Computed values

CaMgSb [I4/mmm], (100) surface, 4.4 Å film by MS-PBEl → CBM depth below vacuum 3.00 eV
ZrSHBr, neutral sulfur on the bromine site in a sheet, 48-atom simulation cell, with respect to the elemental phases by r2SCAN → defect formation energy 1.26 eV
hafnium titanium nickel silicide HfTiNiSi₂ [I4̄m2, No. 119], scandium-for-hafnium substitution, 1 of 5 replaced by r²SCAN+rVV10 → substitutional energy -0.55 eV
Ba2Sr3Pd [Immm], (010) surface, 11.9 Å film by SevenNet-0 (machine-learned potential) → specific surface energy 0.14 J/m^2
ZnBa₂AsSb [P2₁/m, No. 11] by MACE-MPA-0 (machine-learned potential) → bulk modulus B0 28 GPa
orthorhombic CaCl2 [Pnnm], Y substituting for Ca, 1 in 8 by HSE06@PBE → calculated max. energy gap near EF 5.916 eV, calculated ε(lowest unoccupied) − ε(highest occupied) 0.965 eV, net spin magnetic moment per cell 1 μ_B, maximum local spin moment 0.377 μ_B [experiment: undoped CaCl2 (Pnnm): band gap = 10.5 eV (single crystal, XPS and quantum yield)]
barium palladium phosphide BaPdP [P6₃/mmc, No. 194], (112̄0) surface plane, 10.4 Å thick by HSE06 → calculated bandgap 0.00 eV
intermetallic Nb₅AlSn₂(101) surface [I4/mcm, No. 140], 11.6 Å thick by HISS → calculated bandgap 0.00 eV
Ga₂V₄BC [Pm, No. 6] by MS-B86bl → DOS within ~0.4 eV of EF 0.497 states/eV per atom
Hf₂S₂SeTe [P1, No. 1], phosphorus-for-sulfur substitution (site 2 of 4), 1 of 8 replaced by optB88-vdW (remark: doubtful: it includes the strain energy of another functional's geometry) → substitutional energy 2.28 eV
intermetallic Ce₂Pd₄PtGa₃ [P4̄m2, No. 115] by MS0 (remark: doubtful: the cells may be in different spin or electronic states, so their differences needn't come from the stated change) → DOS within ~0.4 eV of EF 0.940 states/eV per atom, spin polarisation in the vicinity of the Fermi level 51.56 %, maximum local spin moment 0.756 μ_B
Zr₂CSi(100) surface [Pmn2₁, No. 31], 8.0 Å thick by TM → electron work function 3.02 eV
intermetallic FeCoPt [P6̄m2, No. 187] by PBEsol → net spin moment 1.61 Bohr magnetons per atom
In4GaAs2Sb3 [Imm2], (100) surface, 8.9 Å film by rVV10 → CBM depth below vacuum 4.16 eV
ruthenium nickel indium silicide RuNi₃InSi₇ [P1, No. 1], short dopant–dopant distance by r2SCAN (remark: doubtful: it includes the strain energy of another functional's geometry) → pair binding energy (negative = bound) -0.242 eV
A15 AlNb₃ [Pm3̄n, No. 223], magnesium-for-niobium substitution, 1 of 24 replaced by BLYP → DOS within ~0.4 eV of EF 1.075 states/eV per atom
Rh₂LaSbAs [P4/nmm, No. 129] by PBEsol → DOS within ~0.2 eV of EF 0.653 states/eV per atom
LuSBr [Pmmn], Cl substituting for S, 1 in 8 by r²SCAN+D3(BJ)-ATM (remark: doubtful: it includes the strain energy of another functional's geometry) → substitutional energy 1.22 eV
Cu₃AsS₄ [P4̄3m, No. 215] by r2SCAN (remark: doubtful: the average over energy may be far from the value at the Fermi level itself, and can even change the other way) → DOS within ~0.4 eV of EF 0.356 states/eV per atom
intermetallic Fe₄PtPd₃ [Cmmm, No. 65], neutral vacant palladium site (site 1 of 3), 32-atom supercell by r²SCAN+rVV10 → DOS within ~0.4 eV of EF 0.659 states/eV per atom, spin polarisation in the vicinity of the Fermi level -61.28 %, net spin magnetic moment per cell 56.17 μ_B, maximum local spin moment 3.305 μ_B
calcium nickel silicide CaNiSi₂ [P6₃/mmc, No. 194], (112̄0) surface plane, 9.6 Å thick by r²SCAN+rVV10 → electron work function 4.02 eV
Ga₂Ir₂FeTi₂Mg [P4̄m2, No. 115], neutral titanium on the gallium site, 32-atom simulation cell, with respect to the elemental phases by r2SCAN → defect formation energy -0.05 eV
CuZnRh₃Lu₃Mg [Pm, No. 6] by PBEsol → DOS within ~0.4 eV of EF 0.448 states/eV per atom, ΔE_mix vs. Amm2 MgLu₃Rh₃Zn₂ and Amm2 MgLu₃Rh₃Cu₂ -4.391 meV per atom
CoCl3 [R-3], sheet, 2 layers by rev-vdW-DF2 → VBM depth below vacuum 6.71 eV